{"compound": "MoSSe", "system": "isolated sheet, in-plane uniaxial ε = +0.75%, ⊥ shortest lattice translation", "method": "MACE-MPA-0 (machine-learned potential)", "energy relative to the unstrained structure [meV atom⁻¹]": 0.689, "uniaxial stress (tension positive) [N/m]": 0.952}
{"compound": "ordered CoGe0.5Si0.5", "space_group": "P21", "system": "shear strain of +5.4% between the [010] and [100] directions", "method": "PBE", "energy relative to the unstrained structure [meV atom⁻¹]": 10.80, "shearing stress (τ) [GPa]": 5.469}
{"compound": "Ta4NbCr3C4", "space_group": "Pm", "system": "+3.6% shear strain between [001] and [010]", "method": "PET-OMat-S (machine-learned potential)", "energy relative to the unstrained structure [meV atom⁻¹]": 7.280, "shearing stress (τ) [GPa]": 5.143}
{"compound": "Fe7Ni", "space_group": "P4/mmm", "system": "shear strain of +1.5% between the [110] and [001] directions", "method": "PET-OMat-S (machine-learned potential)", "energy relative to the unstrained structure [meV atom⁻¹]": 0.833, "shearing stress (τ) [GPa]": 1.510}
{"compound": "ordered Cd0.5Zn0.5Te", "space_group": "R3m", "system": "shear strain of +3.6% between the [1-100] and [0001] directions", "method": "PBEsol", "energy relative to the unstrained structure [meV atom⁻¹]": 1.950, "shearing stress (τ) [GPa]": 0.552}
{"compound": "Al2B2N2AsP", "space_group": "P-6m2", "system": "shear strain of +3.6% between the [11-20] and [0001] directions", "method": "MACE-MPA-0+D3(BJ) (machine-learned potential)", "remark": "doubtful: it relaxed to a cell whose proportions differ from the given one's by over 8%", "energy relative to the unstrained structure [meV atom⁻¹]": 0.741, "shearing stress (τ) [GPa]": 0.492}
{"compound": "ordered W0.5Mo0.5O3", "space_group": "P21/m", "system": "-1.5% (001) biaxial strain, out-of-plane dimension fixed", "method": "PBEsol", "energy relative to the unstrained structure [meV atom⁻¹]": 7.536, "mean in-plane stress (negative in compression) [GPa]": -5.554}
{"compound": "SnSb2Te4", "system": "isolated sheet, biaxial strain ε_∥ = +3%", "method": "PBEsol", "energy relative to the unstrained structure [meV atom⁻¹]": 12.55, "mean in-plane 2D stress (positive = tensile) [N/m]": 2.792}
{"compound": "Sn2GeSi", "space_group": "Pmm2", "system": "+2% biaxial strain in the (001) plane", "method": "PET-OMat-S (machine-learned potential)", "energy relative to the unstrained structure [meV atom⁻¹]": 5.666, "mean in-plane stress (negative in compression) [GPa]": 1.553}
{"compound": "Pb6SeTe5", "space_group": "P-3m1", "system": "-2% [11-20] uniaxial strain", "method": "GFN1-xTB (tight binding)", "energy relative to the unstrained structure [meV atom⁻¹]": 1.961, "uniaxial stress (tension positive) [GPa]": -1.045}
{"compound": "Al4PAs3", "space_group": "Amm2", "system": "+1.8% shear strain between [001] and [010]", "method": "r2SCAN+rVV10", "energy relative to the unstrained structure [meV atom⁻¹]": 1.341, "shearing stress (τ) [GPa]": 1.082}
{"compound": "ordered Hf0.75Zr0.25O2", "space_group": "P-42m", "system": "-1% [001] uniaxial strain", "method": "r2SCAN", "energy relative to the unstrained structure [meV atom⁻¹]": 1.063, "uniaxial stress (tension positive) [GPa]": -3.110}
{"compound": "SnSi2CGe2", "space_group": "P3m1", "system": "+2% biaxial strain in the (0001) plane", "method": "PET-MAD-S 1.6+D3(BJ) (machine-learned potential)", "energy relative to the unstrained structure [meV atom⁻¹]": 9.497, "mean in-plane stress (negative in compression) [GPa]": 3.829}
{"compound": "MoS2", "system": "isolated sheet, in-plane uniaxial ε = -1.6%, ⊥ shortest lattice translation", "method": "PBE", "energy relative to the unstrained structure [meV atom⁻¹]": 3.149, "uniaxial stress (tension positive) [N/m]": -2.053}
{"compound": "Bi8Te9", "space_group": "R-3m", "system": "under biaxial strain of -1% in the (0001) plane", "method": "PET-OMAD-S+D3(BJ) (machine-learned potential)", "energy relative to the unstrained structure [meV atom⁻¹]": 0.717, "mean in-plane stress (negative in compression) [GPa]": -0.401}
{"compound": "PtPdAu6", "space_group": "P4/mmm", "system": "under biaxial strain of +2.4% in the (001) plane", "method": "MACE-MPA-0 (machine-learned potential)", "energy relative to the unstrained structure [meV atom⁻¹]": 5.161, "mean in-plane stress (negative in compression) [GPa]": 1.798}
{"compound": "wurtzite BeSe", "system": "under biaxial strain of +1.5% in the (0001) plane", "method": "r2SCAN", "energy relative to the unstrained structure [meV atom⁻¹]": 4.302, "mean in-plane stress (negative in compression) [GPa]": 2.792}
{"compound": "Sr2HfTiO6", "space_group": "Amm2", "system": "-2.4% biaxial strain in the (010) plane", "method": "PBEsol", "remark": "doubtful", "energy relative to the unstrained structure [meV atom⁻¹]": 16.25}
{"compound": "ordered HfSn0.5Si0.5O4", "space_group": "P-1", "system": "+1% (010) biaxial strain, out-of-plane dimension fixed", "method": "PBEsol", "remark": "doubtful", "energy relative to the unstrained structure [meV atom⁻¹]": 3.103}
{"compound": "Sn3Sb2", "space_group": "Pn-3m", "system": "under biaxial strain of +2% in the (001) plane", "method": "PBE", "energy relative to the unstrained structure [meV atom⁻¹]": 1.389, "mean in-plane stress (negative in compression) [GPa]": 0.289}
{"compound": "Ag2TeO3", "space_group": "C2/m", "system": "-3% strain along [100], no Poisson relaxation", "method": "PBEsol", "energy relative to the unstrained structure [meV atom⁻¹]": 3.254, "uniaxial stress (tension positive) [GPa]": -1.680}
{"compound": "SnPbSeTe", "space_group": "P4/mmm", "system": "+3% [001] uniaxial strain", "method": "PET-OMAD-S (machine-learned potential)", "energy relative to the unstrained structure [meV atom⁻¹]": 8.983, "uniaxial stress (tension positive) [GPa]": 3.020}
{"compound": "Ga2Al2GeO8", "space_group": "C2/m", "system": "+1% [010] uniaxial strain", "method": "PET-MAD-S 1.6 (machine-learned potential)", "energy relative to the unstrained structure [meV atom⁻¹]": 0.848, "uniaxial stress (tension positive) [GPa]": 2.860}
{"compound": "beta-tin-type InSb", "space_group": "I-4m2", "system": "+1.6% (001) biaxial strain, out-of-plane dimension fixed", "method": "PBE+D3(BJ)", "remark": "doubtful", "energy relative to the unstrained structure [meV atom⁻¹]": 5.822}